Calculated properties

## amorphous phase of In-Ga-Zn-O with 2:1:2 cation stoichiometry, In atom (bonded to 5 O; 3.78 Å from the defect) at interstitial H (charge +1; as a hydroxyl; nearest metals In at 2.5 Å, In at 2.7 Å, In at 2.8 Å, Zn at 2.8 Å and In at 2.9 Å)
r²SCAN results
remark: not checked against measurements; a learned potential made the glass; includes a lasting rearrangement of the glass; without the cell's charged background, about 0.2 eV higher per unit of positive charge; with the core hole its sign may differ
In 1s binding energy shift without final-state effects, relative to the In average in the defect-free film: 0.16 eV
In 1s binding energy shift in the initial-state approximation, relative to the same atom without the defect: -0.08 eV

## reaction Ru(CH3C(O)CC(CH3)O)(acac)2* → Ru(acac)2* + CH3C(O)CC(CH3)O* on Al-terminated RuAl(100), acac: acetylacetonate
optB88-vdW//rev-vdW-DF2 results
remark: the same calculation in rev-vdW-DF2 missed its lab check; close to its periodic image, so may depend on the cell's size
forward activation barrier from the adsorbed reactant: 0.95 eV

## unpassivated, adsorbate-free Ge(001) surface, 2×1, reaction SiH2Cl2(g) → SiHCl2* + H* (dissociative adsorption; SiHCl2 goes to the Sn atom and H to the Ge atom) at neighbouring atoms of two dimers in one row (bare Ge and bare Sn), 2.56 nm² surface cell
r2SCAN+rVV10 results
TS distance between the Si and Sn atoms that become bonded: 2.91 Å
TS distance between the H and Ge atoms that become bonded: 1.81 Å
transition-state interatomic distance of the Si–H bond broken in the reaction: 1.67 Å
ν_i(TS), lower bound: 104 cm⁻¹

## gas-phase ligand-exchange reaction Rh(CH2CHCH2)(CO)2 + SiH2Cl2 → RhCl(CO)2 + SiH2ClCH2CHCH2
r2SCAN-D4//ωB97X-D3(BJ) results
remark: not checked against measurements
reaction enthalpy ΔH_r (298 K): 117.3 kJ mol⁻¹

## the gas-phase dissociation BMe2Cl⁺ → BMeCl + CH3⁺
ωB97M-V//ωB97X-D3(BJ) results
remark: not checked against measurements
dissociation energy (T = 0 K): 4.02 eV

## cyclo[CH(SiH2)CHCHCHCH]* ⟶ cyclo[CH(SiH)CHCHCHCH]* + H* on Mo3Si(110) with Si termination
RPBE//rev-vdW-DF2 results
remark: the top lies below the separated reactants or products
forward activation barrier from the adsorbed reactant: -0.03 eV

## SF4 on Si(100)(2×1) with a single OH and a single H on each dimer, the OH groups aligned on one side of the row, intact molecule, surface coverage 0.85 nm^-2
r2SCAN+rVV10 results
remark: not checked against measurements; at best metastable, as a reacted form is lower in r2SCAN+rVV10
energy of adsorption, negative when adsorption is favorable: -0.52 eV

## CO* + OH* formation from COOH* on the (10-11) plane of ε-TaN with a terminating N layer
optB88-vdW//rev-vdW-DF2 results
remark: not checked against measurements
ΔE_rxn (species adsorbed separately): -1.01 eV

## SiHF2(SiH3) + H2O2 reaction yielding H2O + SiF2(OH)(SiH3) in water, 1 M undissociated species in pure water, implicit solvent only
ωB97M-V/C-PCM//B3LYP-D4 results
remark: checked against only a few measurements
free-energy change ΔG from reactants to products at 25 °C: -452.8 kJ mol⁻¹

## aqueous cleavage of the B-O bond of B(OH)2-OSi(OH)3 (a cluster model of borosilicate glass) by HF with acetic acid, 3 extra explicit H2O, [preassociated etchant] = 1 M, associative mechanism
PBE0-D3(BJ)/SMD//B3LYP-D4 results
remark: this method missed its lab check; the change with temperature is unreliable
log10 of the per-bond transition state theory rate in s⁻¹ at 80 °C with 1 M preformed etchant complex: 5.1

## amorphous SiO2 with 4.1 OH/nm², band of the symmetric C-H stretch of CH3 bonded to N (3 modes per cell) at the reacting site before the step O-H* + O-Hf(NEtMe)3* → (O)2Hf(NEtMe)2* + HNEtMe (earlier: Hf(NEtMe)4 binds at O-H and loses NEtMe as HNEtMe), cell area 1.5 nm²
r2SCAN+rVV10 results
remark: not checked against measurements; one small patch, and a learned potential made the glass
integrated IR absorption intensity per cell, polarised along the surface normal: 73 km/mol

## gaseous Mo(cod)⁺, quartet, cation of: (1,5-cyclooctadiene)molybdenum
ωB97M-V//ωB97X-D3(BJ) results
remark: a ground state's spin is unsure
relative electronic energy of the doublet state (quartet = 0): 0.06 eV

## reduced-density amorphous InGaZnO4 (ρ = 4.75 g cm⁻³), O atom (bonded to 1 In, 1 Ga and 1 Zn at 1.80 to 2.07 Å), quenched structure 3, no defects
r2SCAN with semicore states results
remark: such values missed their lab check; a learned potential made the glass
oxygen-17 quadrupolar coupling C_Q: 5.72 MHz

## gaseous Pt(CO)3, name: tricarbonylplatinum
PBE0-D3(BJ)//ωB97X-D3(BJ) results
remark: not checked against measurements
ionization energy without geometry relaxation: 9.40 eV
vertical electron affinity EA_v: 1.21 eV
adiabatic electron affinity (AEA): 1.43 eV
anion VDE: 1.48 eV

## the gas-phase reaction [Be(OMe)2]2 → 2 Be(OMe)2
a collision-limit estimate on ωB97M(2)//PBE0-D3(BJ) results
remark: not checked against measurements
upper limit of log10 k∞ (k∞ in s⁻¹) at 200 °C: -4.0
upper limit of log10 k∞ (k∞ in s⁻¹) at 300 °C: 0.5
upper limit of log10 k∞ (k∞ in s⁻¹) at 400 °C: 3.6

## H loss from adsorbed cyclopentadienyl to give cyclo[CCHCHCHCH]* and H* on Ru(10-11)
harmonic transition-state theory on r2SCAN+rVV10//rev-vdW-DF2 results
remark: the same calculation in rev-vdW-DF2 missed its lab check on barriers
log10 of the forward rate coefficient in s⁻¹ at 200 °C: 7.2
log10 of the forward rate coefficient in s⁻¹ at 300 °C: 8.2
log10 of the forward rate coefficient in s⁻¹ at 400 °C: 9.0
log10 of the backward rate constant in site⁻¹ s⁻¹ at 300 °C and unit coverages: 7.0

## gas-phase reaction Mo(CO)5(CNMe) → Mo(CO)4(CNMe) + CO, CNMe: methyl isocyanide
ωB97M(2)//PBE0-D3(BJ) results
remark: this method missed its lab check
bond dissociation enthalpy (BDE) at 298 K: 165.8 kJ mol⁻¹

## amorphous phase of In-Ga-Zn-O with 1:4:1 cation stoichiometry, O atom (bonded to 1 In and 2 Ga at 1.83 to 2.15 Å), quenched structure 2, no defects
r2SCAN with semicore states results
remark: such values missed their lab check; a learned potential made the glass
oxygen-17 quadrupolar coupling C_Q: 4.90 MHz

## gas-phase reaction Ru(C6H6)(dmbd) → Ru(dmbd) + C6H6, dmbd: 2,3-dimethylbutadiene
a collision-limit estimate on CCSD(T)//PBE0-D3(BJ) results
remark: not checked against measurements
upper limit of log10 k∞ (k∞ in s⁻¹) at 200 °C: -17.1
upper limit of log10 k∞ (k∞ in s⁻¹) at 300 °C: -10.8
upper limit of log10 k∞ (k∞ in s⁻¹) at 400 °C: -6.4

## gaseous Mo(CO)4(CNMe), name: tetracarbonyl(methyl isocyanide)molybdenum
ωB97M-V without VV10//ωB97X-D3(BJ) results
dipole moment: 7.32 D

## corundum-type Ga2O3, C substitutional on Ga, defect charge +1, C in a relaxed off-site position, scattering by free carriers excluded, 1e20 defects per cm³
r2SCAN + T-matrix and Boltzmann transport results
remark: this method missed its lab check on dopants that give free carriers; the defect's scattering is probably a little low
mean defect-induced phonon scattering rate at 1.5 THz: 5.3 ns⁻¹
mean defect-induced phonon scattering rate at 2 THz: 17 ns⁻¹
mean defect-induced phonon scattering rate at 3 THz: 84 ns⁻¹
mean defect-induced phonon scattering rate at 4 THz: 140 ns⁻¹
mean defect-induced phonon scattering rate at 6 THz: 140 ns⁻¹
mean defect-induced phonon scattering rate at 8 THz: 180 ns⁻¹

## Si-terminated bare CoSi2(111) surface (outermost trilayer Si-Co-Si), surface Co atom (bonded to 2 H and 7 Si; 0.3 Å below the adsorbate-free surface's top heavy atom) beside reacted H2 (split into 2 × H (on Co and Si)), at a coverage of 0.91/nm²
RPBE ΔSCF on r2SCAN+rVV10 geometries results
remark: its lab check passed, but had no case like this; other products may be lower
ΔBE(Co 2p3/2) vs. the substrate peak: 0.08 eV

## a single Cu adatom on Cu(111) with Mg in a quarter of its top layer
RPBE results
remark: not checked against measurements; the added element's arrangement is assumed
hopping barrier along the easiest diffusion direction: 0.503 eV
energy barrier for the exchange mechanism with a surface atom: 0.644 eV

## amorphous Al2O3 with 7.2 OH per nm², bis(ethylcyclopentadienyl)ruthenium adsorbed on a full inhibitor layer of (dimethylamino)trimethylsilane (bound by SiMe3(NMe2) + H* → SiC3H9* + C2H7N; 2.7 per nm²), less one molecule per cell,, 1.11 nm² cell, gas at 10 Pa
transition-state theory on rev-vdW-DF2//r2SCAN+rVV10 results
remark: not checked against measurements; one patch of a glass that a learned potential made; the slab has a lower form; with estimated vibrations
log10 θ_mol,eq (fractional, non-reactive) at 250 °C: -7.2